Calculated properties

1. Nb1 Se2 (P6₃/mmc), Hf incorporated on the Nb sublattice (Hf_Nb) (site 1 of 2), substituted fraction x = 1/12: HSE06+D3(BJ) substitution energy E_sub -1.21 eV
2. Mg2Si (Pnma), Sn substituting for Si, 1 in 16: DFT (PBEsol) electronic DOS in a window of about ±0.4 eV centered on the Fermi energy 0.235 states/eV per atom
3. ZrNb2N3 (P-6m2), C substituting for N (site 1 of 3), 1 in 24: HSE06 hybrid DFT electronic DOS in a window of about ±0.4 eV centered on the Fermi energy 0.227 states/eV per atom
4. Cd1 Fr2 Se2 (Ibam), neutral Se monovacancy (V_Se), 30-atom supercell, elemental reference states: PET-MAD-S 1.6 (machine-learned potential) E_form 3.14 eV
5. Ge1 Nb1 Pt1 (010) (Pnma), slab thickness = 7.9 Å: r2SCAN meta-GGA surface energy per unit area 2.02 J/m²
6. Ag1 Ce1 Cu1 K2 S4 (Cm): HSE12s calculated bandgap 1.55 eV
7. Bi1 I2 O2 Y1, Se incorporated on the I sublattice (Se_I) (next to 1 Bi, 4 I, 4 O and 4 Y) in a sheet, substituted fraction x = 1/8: HSE06 hybrid DFT (remark: doubtful) conduction band minimum below the vacuum level 6.04 eV
8. Au2 Mg3 Zn1 (P4/mmm): DFT (PBEsol) (remark: doubtful) electronic DOS in a window of about ±0.4 eV centered on the Fermi energy 0.266 states/eV per atom
9. As1 Ga4 P2 Sb1 (Pm), neutral Ga monovacancy (V_Ga) (next to 3 P and 1 Sb), 32-atom simulation cell: r2SCAN meta-GGA mean outward relaxation of the nearest neighbours around the defect -0.183 angstrom, maximum change in position of a host atom 0.719 angstrom
10. Ca1 S4 Sr3 (110) (P4/mmm), slab thickness = 8.8 Å: r2SCAN meta-GGA conduction band minimum below the vacuum level 1.76 eV
11. LaPtInGa2 (P4/nmm), neutral Pt-on-La antisite, 30-atom cell: r2SCAN+SOC electronic DOS in a window of about ±0.4 eV centered on the Fermi energy 0.422 states/eV per atom
12. Al2 As1 B1 P2 (I4̄m2): PET-MAD-S 1.6+D3(BJ) (machine-learned potential) volume 17.8 A^3/atom